DFT results

At the HSE06 on r²SCAN geometries level, the 4H polytype of SiC (P6₃mc) with gallium substituted for 2.08% of its carbon atoms (1.0×10²¹ dopants per cm³) (neutral dopant in a periodic supercell, hexagonal site with 4 Si neighbors, undoped r2SCAN lattice parameters, 3m site symmetry, without SOC) (remark: not checked against measurements; another form is close in energy, and other methods may prefer it; the valence band edge is ill-defined) shows a computed mean energy of the second-lowest minority-spin Ga p level in the gap (above the valence band edge) of 1.36 eV, a computed bottom of the second-lowest minority-spin Ga p level in the gap (above the valence band edge) of 1.28 eV, a computed top of the second-lowest minority-spin Ga p level in the gap (above the valence band edge) of 1.44 eV, a filling of the second-lowest minority-spin Ga p level in the gap of 51 % and a share on Ga of the second-lowest minority-spin Ga p level in the gap of 31 %.